Computed values

1. monolayer WSi2N4 on NiAl(110): r²SCAN+rVV10 with HSE06 band edges (remark: this method failed a lab check: a barrier's change between two contacts, against spectra) electron barrier 1.64 eV, hole barrier 1.05 eV
2. Cu3Au (111) deposited on β-gallia-structured Al2O3 (100): r²SCAN+rVV10 with HSE06 band edges electron barrier 2.95 eV
3. cubic Li2O (111) on a trigonal CaCd2Sb2 (0001) substrate: r²SCAN+rVV10 work of separation 0.517 J/m², shortest distance across 2.35 Å, interface dipole -1.63 eV
4. cubic LaTe (100) on an orthorhombic NiSi (001) substrate: r²SCAN+rVV10 work of separation 1.71 J/m², shortest distance across 2.84 Å, contact potential -1.68 eV